Calculated properties

## bare Si(100)-p(2×2) surface with asymmetric dimers, one impact of a neutral 50 eV Ar atom, incident at 30° from the normal, on a line that passes 0.69 Å from Si at the top and 1.27 Å from Si 1.4 Å below the top, slab at 0 K
RPBE on r2SCAN geometries results
remark: not checked against measurements; not converged with the k-mesh; one trajectory, not a mean
residual energy change ΔE (relaxed slab and departed species at rest minus unperturbed slab and free projectile): 7.89 eV